reduced-density amorphous InGaZnO4 (ρ = 4.75 g cm⁻³), O atom (bonded to 3 In and 1 Ga at 1.87 to 2.38 Å), quenched sample no. 4, free of defects by LAK on r2SCAN geometries (remark: such values missed their lab check; a learned potential made the glass) => quadrupole coupling C_Q of ¹⁷O -2.45 MHz